Calculated properties

r²SCAN+rVV10//rev-vdW-DF2 predicts that Al(CH₃)₂Cl* → Al(CH₃)Cl* + CH₃* on Mo(111) (remark: the same calculation in rev-vdW-DF2 missed its lab check) has an activation barrier from the adsorbed reactant of 0.50 eV and an energy of the transition state relative to the gas-phase reactant of -3.28 eV.
optB88-vdW//rev-vdW-DF2 predicts that the reaction cyclo[C(CH(CH3)2)CHCH2C(CH3)CHCH]* → cymene* + H* on Ru(10-15) (cymene: p-cymene) (remark: the same calculation in rev-vdW-DF2 missed its lab check) has an activation barrier from the adsorbed reactant of 0.53 eV.